First-principles data

Task: estimate the HSE06 result for Mg3YLu2Ir2Au [Amm2] (remark: doubtful: it includes the strain energy of another functional's geometry).
Answer: formation energy -0.73 eV per atom

Task: estimate the PBEsol result for Re3Ru [Imm2] (-1.2% uniaxial strain along [001]).
Answer: volume 14.2 Å³ per atom

Task: estimate the MS1 result for AuCu₂Sn₃ [P6₃/mmc] (remark: doubtful: it includes the strain energy of another functional's geometry).
Answer: formation energy -0.17 eV per atom

Q: What does PBEsol give for KCaHf₂O₆ [Cmmm]?
A: The volume is 13.5 Å³ per atom.

Q: What does r2SCAN give for RuRhFe₂P₄ [Pm]?
A: The largest spin moment on one atom is 0.790 μB.

Task: estimate the HSE06 result for NbW₄CrN₆ [P-6m2] (antiferromagnetic order between adjacent (10-10) planes).
Answer: theoretical band gap 0.00 eV

Q: What does PBEsol give for CuAl₆ [I4/mmm] ((001) plane strained biaxially by -2.25%, remaining dimensions unchanged)?
A: The theoretical band gap is 0.00 eV.

Q: What does r2SCAN+D3(BJ) give for carbon dioxide (CO₂) [Pnma]?
A: The mean electron effective mass is 0.75 electron masses.

Q: What does HLE17 give for C₁₂H₃₀I₄N₂ [C2/m] (at a pressure of 6 GPa) (remark: doubtful)?
A: The hole mass (harmonic mean over directions) is 2.546 m_e.

Q: What does r2SCAN give for La₃CuSnSe₇ [P6₃] (+2% (0001) biaxial strain)?
A: The volume is 27.1 Å³ per atom.

Q: What does r2SCAN give for Cs₂KMoF₆ [Fm-3m]?
A: The net magnetic moment is 0.30 μB per atom.

Task: estimate the rVV10 result for Sb₂PTe₃ [Cm] (under uniaxial strain of -0.5% in the [001] direction).
Answer: energy relative to the unstrained cell 0.092 meV/atom and uniaxial stress, positive in tension -0.186 GPa

Task: estimate the GFN1-xTB (tight binding) result for B₆P₅As [Cm] ([001]–[010] shear strain: +1.12%).
Answer: theoretical band gap 1.87 eV

Q: What does PBEsol give for V₇Cr₆ [R-3m]?
A: The formation energy is 0.03 eV per atom.

Q: What does LDA give for Rh₅Au [P4/mmm]?
A: The density of states within about 0.2 eV of the Fermi level is 1.350 states/eV per atom.

Q: What does LDA give for GaAlNSb [P3m1]?
A: The formation energy is -0.24 eV per atom.